[PBE0] Hf4SnS3Se7 [P3m1], +1.6% uniaxial strain along [1-100], other dimensions held (remark: doubtful: the step to a band edge, which was taken from another method's bands, may not hold here): calculated VBM–CBM gap = 1.66 eV
[HSE06 hybrid DFT] AgAlHBr3 [P1, No. 1]: calculated VBM–CBM gap = 5.18 eV